Simulation summary

compound  system  method  remark  net charge on the Ar atom by Bader partitioning [e]  largest shift in position of a host atom [angstrom]  strain energy E_strain of the host glass [eV]
glassy phosphosilicate network of composition Si32P4O74 with 0.125 P atoms per Si  one Ar atom, at one cell's bottleneck, in a ring of 9 Si, 1 P and 10 O atoms, centred 1.56 Å from the nearest atom of the undisturbed glass, closest contact Ar to O 2.63 Å, at the transition state  r2SCAN+rVV10  the glass is a bond-switching model  -0.01  1.23  1.02